DFT results

When a complex of zinc replacing aluminum and magnesium replacing aluminum in AlN (aluminum nitride) (charge -1, spin 1/2, about Cs symmetry, nucleus: N with 3 Al at 1.85 to 1.88 Å and 1 Zn at 1.99 Å, 3.2 Å from the atom with the most spin, mean of 2 alike) is calculated with r2SCAN on HSE06 geometries, the quadrupole coupling eQVzz/h of ¹⁴N is 1.04 MHz and the net spin on the atom (in its Voronoi cell) is 0.074 electrons.

When Cd on Ga's site next to interstitial Ga in wurtzite GaN (P63mc) (charge +1, spin 1/2, about Cs symmetry, nucleus: N with 4 Ga at 1.94 to 1.95 Å, 4.88 Å from the atom with the most spin) is calculated with r2SCAN on HSE06 geometries (remark: this charge is never the stable one; the sign means little, as η is near 1), the quadrupole coupling eQVzz/h of ¹⁴N is 0.19 MHz.

We ran r2SCAN on HSE06 geometries on Al on Mg's site next to N on O's site in MgO (Fm-3m) (charge +1, spin 1/2, about C2v symmetry, nucleus: N with 1 Al at 1.98 Å and 5 Mg at 2.15 to 2.24 Å, part of the defect and with the most spin) and found that its quadrupole coupling eQVzz/h of ¹⁴N is 6.32 MHz and its net spin on the atom (in its Voronoi cell) is 0.756 electrons.

When a complex of aluminum replacing silicon and aluminum replacing silicon in sinoite (disilicon dinitride oxide) (charge 0, spin 1, about C1 symmetry, nucleus: N with 2 Si at 1.76 to 1.77 Å and 1 Al at 1.89 Å, 2.91 Å from the atom with the most spin) is calculated with r2SCAN on HSE06 geometries, the quadrupole coupling eQVzz/h of ¹⁴N is 3.42 MHz and the net spin on the atom (in its Voronoi cell) is 0.613 electrons.

We ran HSE06 on C on B's site next to Mg on B's site in h-BN (P63/mmc) (at the measured lattice, charge +1, spin 1/2, about C1 symmetry, nucleus: N with 3 B at 1.45 to 1.46 Å, 2.41 Å from the atom with the most spin) (remark: the sign means little, as η is near 1) and found that its quadrupole coupling eQVzz/h of ¹⁴N is 0.25 MHz and its field-gradient asymmetry η is 0.95.

We ran r2SCAN on HSE06 geometries on interstitial Ir in β-Si3N4 (P63/m) (charge +2, spin 1/2, about Ci symmetry, nucleus: N with 3 Si at 1.78 to 1.80 Å and 1 Ir at 2.26 Å, 2.26 Å from the atom with the most spin, mean of 2 alike) and found that its quadrupole coupling eQVzz/h of ¹⁴N is 0.85 MHz and its net spin on the atom (in its Voronoi cell) is 0.001 electrons.